Computed values

Task: estimate the r²SCAN result for the dysprosium lutetium sulfide DyLuS2 [P4/mmm].
Answer: average volume per atom 20.1 Å3/atom

Task: estimate the HSEsol result for PbSn2S2I2 [C2/m].
Answer: average volume per atom 34.0 Å3/atom